Computed values

orthorhombic intermetallic PdNiAuIn in Pmmm, No. 47 by r2SCAN meta-GGA -> density of electronic states g(E) within roughly 0.4 eV on either side of the Fermi level 0.413 states/eV per atom
orthorhombic intermetallic PtCuAl6 in Pmmm, No. 47, Cd_Al center (site 1 of 3), substituted fraction x = 1/24 by TM (remark: doubtful: the cell isn't fully relaxed) -> ΔE_sub 0.78 eV
monoclinic indium gallium antimonide (In3Ga2Sb5) in Cm, No. 8, Si_Ga center, substituted fraction x = 1/6 by r2SCAN meta-GGA -> unit-cell edge length a 7.790 angstrom, b lattice parameter 22.62 angstrom, c-axis length 4.547 angstrom, doped-site bond distance d_avg, averaged over the 4 nearest neighbours 2.655 angstrom, relative change in mean atomic volume 0.598 %
monoclinic Sc5CO5(100) in C2/m, No. 12, film thickness 14.2 Å by r2SCAN meta-GGA -> density of electronic states g(E) within roughly 0.2 eV on either side of the Fermi level 0.367 states/eV per atom
cubic intermetallic Mg2ScZn in F-43m, No. 216, neutral V_Mg center (next to 4 Mg and 4 Zn), 32-atom supercell by r2SCAN meta-GGA -> density of electronic states g(E) within roughly 0.4 eV on either side of the Fermi level 0.405 states/eV per atom
Ca4Mg6ZnIn3 in P1 by GGA-PBEsol -> V/N 25.8 Å3/atom
hexagonal potassium copper telluride (KCuTe) in P6_3/mmc, No. 194 by DFT-LDA -> calculated largest Eg near the Fermi energy 0.535 eV, calculated energy gap between occupied and unoccupied states 0.535 eV
cubic intermetallic HfPtCuIn(110) in F-43m, No. 216, film thickness 9.1 Å by r2SCAN meta-GGA (remark: doubtful) -> density of electronic states g(E) within roughly 0.2 eV on either side of the Fermi level 0.487 states/eV per atom
orthorhombic intermetallic Ag3Cu7(110) in Pmmm, No. 47, film thickness 4.0 Å by r2SCAN meta-GGA (remark: doubtful: the cells may differ in a second way, such as a distortion that only some of them made, so their differences needn't come from the stated change) -> geometric slab thickness excluding atomic radii 2.641 angstrom
rhombohedral PtNi3GeSi3 in R3, No. 146 by r²SCAN+SOC -> density of electronic states g(E) within roughly 0.4 eV on either side of the Fermi level 0.367 states/eV per atom
tetragonal intermetallic TiNb2Cu in P4mm, No. 99 by HSE06 hybrid DFT -> density of electronic states g(E) within roughly 0.4 eV on either side of the Fermi level 0.758 states/eV per atom
GaAl2N3 in I-4m2 by r²SCAN+D3(BJ) -> formation enthalpy -1.33 eV/atom
hexagonal intermetallic Zr2TiAl3 in P6_3/mmc, No. 194 by r2SCAN meta-GGA -> density of electronic states g(E) within roughly 0.4 eV on either side of the Fermi level 0.864 states/eV per atom
Zr2TaSi2 in P4/mbm by PET-OMAD-S (machine-learned potential) -> formation enthalpy -0.90 eV/atom
monoclinic strontium platinum silicide (Sr2Pt4Si3) in C2, No. 5 by r2SCAN meta-GGA -> unit-cell edge length a 5.903 angstrom, b lattice parameter 5.903 angstrom, c-axis length 10.48 angstrom
orthorhombic intermetallic ZrPt4Pd in Cmcm, No. 63 by r2SCAN meta-GGA -> V/N 15.9 Å3/atom
monoclinic Al2S2ClBr in Cm, No. 8, Te_S center (site 2 of 2), substituted fraction x = 1/12 by DFT-LDA (remark: doubtful: it includes the strain energy of another functional's geometry) -> ΔE_sub 1.50 eV
tetragonal intermetallic TiRu2NiAl2 in P4mm, No. 99, Hf_Ti center, substituted fraction x = 1/4 by rev-vdW-DF2 -> density of electronic states g(E) within roughly 0.4 eV on either side of the Fermi level 0.428 states/eV per atom
Zr4Ru3Rh in Amm2 by HSE06 hybrid DFT -> density of electronic states g(E) within roughly 0.4 eV on either side of the Fermi level 0.452 states/eV per atom
NbW4Mo in Amm2, (010) surface, 9.5 Å film by HSE06 hybrid DFT (remark: doubtful: it includes the strain energy of another functional's geometry) -> γ_surf 4.14 J/m²
Nb3GeC in Cmcm by r2SCAN meta-GGA -> V/N 14.7 Å3/atom
SrPb3Ti4O12 in Amm2, neutral O vacancy (site 3 of 5), 40-atom cell by r²SCAN0 (remark: doubtful) -> calculated largest Eg near the Fermi energy 2.031 eV
Nb2V2W3 in Cm by PET-MAD-S 1.6 (machine-learned potential) -> V/N 15.9 Å3/atom
rhombohedral zinc chromium aluminum oxide (Zn2CrAl3O8) in R-3m, No. 166, neutral V_Al center, 28-atom supercell by r2SCAN meta-GGA -> net spin magnetization integrated over the cell 3 μ_B, largest local magnetic moment (spin contribution) 1.629 μ_B